Calculated properties

| Crystal | System | Functional | Remark | Result |
|---|---|---|---|---|
| amorphous InGaZnO₄ quenched at 270 K/ps | O atom (neighbours Zn at 2.00 Å (which has 4 O), In at 2.04 Å (5 O), Ga at 2.04 Å (5 O), In at 2.33 Å (5 O); 2.92 Å from the defect) at an O vacancy (charge 0; the missing O was bonded to 2 In and 2 Zn; nearest metals Zn at 1.7 Å, In at 1.9 Å, In at 2.1 Å, Zn at 2.6 Å and Zn at 3.2 Å), 1 eV broadening applied, energy calibrant: measured ZnO peak | r2SCAN with half a core hole | not checked against measurements; a learned potential made the glass | O K-edge absorption cross section at the 1st of 4 peaks 0.63 Mb; O K-edge XAS peak cross-section (peak 2 of 4) 0.67 Mb; absolute height of the 3rd of 4 oxygen K-edge absorption peaks 1.23 Mb; peak absorption cross section σ_peak at the oxygen K edge (4th peak out of 4) 0.51 Mb |
| hydroxylated (101) surface of α-cristobalite SiO₂, 4.9 OH nm⁻², all single silanols | reaction O-MoCl4* + GeH4 → O-MoHCl3* + GeH3Cl (ligand swap with a co-reactant; following O-H* + MoCl5 → O-MoCl4* + HCl; the grafted Mo is bonded to one O of the surface), 1.63 nm² supercell | transition-state theory on HSE06-D3(BJ)//r2SCAN+rVV10 | not checked against measurements | log10 of the gas-surface reaction rate in s⁻¹ per free site at a reactant gas pressure of 1 Torr and 100 °C -5.9; log10 of the gas-surface reaction rate in s⁻¹ per free site at a reactant gas pressure of 1 Torr and 200 °C -4.2; log10 of the gas-surface reaction rate in s⁻¹ per free site at a reactant gas pressure of 1 Torr and 300 °C -3.0; log10 of the gas-surface reaction rate in s⁻¹ per free site at a reactant gas pressure of 1 Torr and 400 °C -2.2; log₁₀ of the first-order rate constant for reaction from the adsorbed state, in s⁻¹, at 100 °C 2.2; log₁₀ of the first-order rate constant for reaction from the adsorbed state, in s⁻¹, at 200 °C 4.3 |